Computed values

| Formula | Symmetry | System | Theory | Mean atomic volume [Å3/atom] |
|---|---|---|---|---|
| strontium zirconium tin oxide (Sr<sub>2</sub>ZrSnO<sub>6</sub>) | Pmm2 | - | DFT (PBEsol) | 13.8 |
| Nb4MoN5 | R-3m | at 10 GPa | r2SCAN meta-GGA | 10.3 |